[PBE0-D3(BJ)//ωB97X-D3(BJ)] gaseous GaCl2(NC4H8), name: dichloro(pyrrolidino)gallium: vertical ionization potential = 8.52 eV
[CCSD(T)//ωB97X-D3(BJ)] gaseous InCl3(CO), name: carbonyltrichloroindium (remark: not checked against measurements): vertical ionization potential = 11.60 eV, adiabatic IE = 10.72 eV, E(neutral) − E(anion) with both at the neutral equilibrium geometry = 0.53 eV
[B2GP-PLYP-D3(BJ)//ωB97X-D3(BJ)] gaseous Pt(MeCp)Me3, name: trimethyl(methylcyclopentadienyl)platinum (remark: not checked against measurements): vertical ionization potential = 7.85 eV, adiabatic IE = 7.46 eV, adiabatic electron affinity (anion optimises to a rearranged structure) = 0.08 eV, anion vertical detachment energy (after anion rearrangement) = 2.68 eV
[ωB97M-V//ωB97X-D3(BJ)] gaseous SiHCl2I, name: dichloroiodosilane: vertical ionization potential = 10.04 eV, adiabatic IE = 9.68 eV
[CCSD(T)//ωB97X-D3(BJ)] gaseous ScCl, name: scandium monochloride (remark: not checked against measurements; a ground state's spin is unsure; not a one-electron transition, so may not be a spectrum's first strong band): vertical ionization potential = 6.68 eV
[B2GP-PLYP-D3(BJ)//ωB97X-D3(BJ)] gaseous MoCp2(OH)2, name: bis(cyclopentadienyl)dihydroxomolybdenum (remark: not checked against measurements): vertical ionization potential = 6.41 eV, adiabatic IE = 6.08 eV
[B2GP-PLYP-D3(BJ)//ωB97X-D3(BJ)] gaseous Ga(NHMe), name: (methylamido)gallium: vertical ionization potential = 8.51 eV
[PBE0-D3(BJ)//ωB97X-D3(BJ)] gaseous PbF4, name: lead tetrafluoride (remark: not checked against measurements): vertical ionization potential = 14.33 eV, adiabatic IE = 13.34 eV, E(neutral) − E(anion) with both at the neutral equilibrium geometry = 3.28 eV, adiabatic EA = 4.08 eV, negative-ion vertical detachment energy = 4.81 eV
[B2GP-PLYP-D3(BJ)//ωB97X-D3(BJ)] gaseous MoO2(acac), name: (acetylacetonato)dioxomolybdenum (remark: not checked against measurements): vertical ionization potential = 7.26 eV, adiabatic IE = 6.90 eV, E(neutral) − E(anion) with both at the neutral equilibrium geometry = 0.89 eV
[PBE0-D3(BJ)//ωB97X-D3(BJ)] gaseous CoCl(OH), name: chloro(hydroxo)cobalt (remark: not checked against measurements): vertical ionization potential = 9.96 eV, adiabatic IE = 9.80 eV, E(neutral) − E(anion) with both at the neutral equilibrium geometry = 1.59 eV, adiabatic EA = 1.79 eV, negative-ion vertical detachment energy = 1.99 eV
[PBE0-D3(BJ)//ωB97X-D3(BJ)] gaseous AlHBr, name: bromohydridoaluminium (remark: not checked against measurements): vertical ionization potential = 8.26 eV, E(neutral) − E(anion) with both at the neutral equilibrium geometry = 1.15 eV, adiabatic EA = 1.61 eV, negative-ion vertical detachment energy = 1.98 eV
[B2GP-PLYP-D3(BJ)//ωB97X-D3(BJ)] gaseous NiCl2(NMe3), name: dichloro(trimethylamine)nickel (remark: not checked against measurements): vertical ionization potential = 9.90 eV, adiabatic IP (cation fragments into a weakly bound complex) = 8.88 eV, E(neutral) − E(anion) with both at the neutral equilibrium geometry = 2.22 eV, adiabatic EA = 2.37 eV, negative-ion vertical detachment energy = 2.52 eV